Computed values

* Mo (Im-3m), step along [-111] on the (211) surface, unreconstructed, one layer high, from the vicinal (523) surface with terraces 11.1 Å wide: r2SCAN+rVV10 on rescaled PBEsol geometries (remark: this method missed its lab check) step formation energy E_step per unit cell along the step 205 meV, step energy per unit length 75.0 meV/Å
* monoclinic (P21/c) ZrO2 with Ce on 6.25% of the cation sites, stress-free, one quasi-random Zr30Ce2O64 cell: r2SCAN+rVV10 one third of the trace of the static dielectric tensor at fixed strain 20.7, minimum principal value of the static relative permittivity tensor at fixed strain 17.1, middle principal static relative permittivity at fixed strain 21.6, largest principal low-frequency dielectric constant, clamped (fixed strain) 23.3
* AgInSe2 (R-3m), r2SCAN structure: r2SCAN + SOC (remark: it has a gap, or nearly one, in some functional, so may be no metal; the lattice has imaginary phonons at 295 K in one or more functionals) specific Sharvin conductance, (0001) plane 0.0766 ×10¹⁵ S/m², specific Sharvin conductance, (10-10) plane 0.0588 ×10¹⁵ S/m², specific Sharvin conductance, (11-20) plane 0.0587 ×10¹⁵ S/m², specific Sharvin conductance, (10-11) plane 0.0583 ×10¹⁵ S/m²
* orthorhombic antipolar polymorph of HfO2 with Pbca symmetry, clamped to the polar phase's (011) plane at -3% biaxial strain, in its own lowest orientation: DFT (LDA) (remark: not checked against measurements) smallest of the three pseudocubic lattice parameters 4.963 Å, median of the three pseudocubic lattice parameters 4.989 Å, longest cell edge in the pseudocubic setting 5.027 Å